Simulation summary

According to r2SCAN, AgCu6VMo5O24 [P1] has a hole mass 4° off [110] of 19 mₑ. According to r2SCAN, Ag3VO4 [I-42m] has a valence-band hole effective mass within the ab plane of 1.6 mₑ and a c-axis hole effective mass of 2.8 mₑ. According to r²SCAN+rVV10, Pb3GeBr6Cl2 [C2/m] has an effective hole mass parallel to b of 0.78 mₑ, a hole effective mass m$_{h}$* at 19° from the (001) normal of 0.87 mₑ and a m$_{h}$* (19° from a) of 2.6 mₑ. According to r²SCAN+rVV10, MnP$_{2}$S$_{6}$ [C2] has an effective hole mass parallel to b of 0.99 mₑ, a m$_{h}$* (5° from a) of 1.4 mₑ and a hole effective mass m$_{h}$* at 5° from the (001) normal of 12 mₑ. At the r²SCAN+U level, NiCr(PO$_{4}$)$_{2}$ [P1] shows a hole effective mass m$_{h}$* at 18° from [001] of 4.8 mₑ, a hole mass 11° off [1$\bar{1}$0] of 14 mₑ and a hole mass 18° off [11$\bar{1}$] of 15 mₑ. At the r²SCAN+rVV10 level, Cs$_{3}$HgCl$_{5}$ [Pnma] shows a c-axis hole effective mass of 8.6 mₑ, a m*$_{h}$,a of 15 mₑ and an effective hole mass parallel to b of 44 mₑ. At the r2SCAN level, Ca$_{2}$BiF [P4/nmm] shows a valence-band hole effective mass within the ab plane of 0.27 mₑ and a c-axis hole effective mass of 1.2 mₑ. At the r²SCAN+rVV10 level, C$_{6}$H$_{8}$I$_{4}$N$_{4}$Pb [C2/c] shows an effective hole mass parallel to b of 0.21 mₑ and a m*$_{h}$,a of 0.28 mₑ. According to r²SCAN+rVV10, C$_{12}$H$_{24}$Cl$_{4}$CuN$_{6}$O$_{8}$S$_{2}$ [P$\bar{1}$] has an effective hole mass parallel to b of 2.3 mₑ. At the r²SCAN+rVV10 level, C16H11ClOSe [P-1] shows a m$_{h}$* (2° from a) of 5.8 mₑ. At the r2SCAN level, Cd$_{3}$SiO$_{5}$ [P4/nmm] shows a valence-band hole effective mass within the ab plane of 1.4 mₑ and a c-axis hole effective mass of 3.0 mₑ. At the r2SCAN level, BiF$_{3}$ [Pnma] shows an effective hole mass parallel to b of 1.9 mₑ, a m*$_{h}$,a of 3.9 mₑ and a c-axis hole effective mass of 8.3 mₑ. According to r²SCAN+rVV10, BaRh$_{2}$F$_{12}$ [P$\bar{1}$] has a m$_{h}$* (11° from a) of 14 mₑ and a m$_{h}$* (4° from b) of 29 mₑ. At the r2SCAN level, CsPb(CO$_{3}$)F [P$\bar{6}$m2] shows a valence-band hole effective mass within the ab plane of 1.1 mₑ and a c-axis hole effective mass of 0.57 mₑ. At the r²SCAN+rVV10 level, Re$_{2}$O$_{5}$(SO$_{4}$)$_{2}$ [Pbcm] shows a c-axis hole effective mass of 7.9 mₑ. At the r²SCAN+rVV10 level, C17H12BrF5N2 [P1] shows a hole mass 19° off [111] of 8.4 mₑ, a hole mass 16° off [11$\bar{1}$] of 19 mₑ and a hole mass 20° off [1$\bar{1}$$\bar{1}$] of 46 mₑ.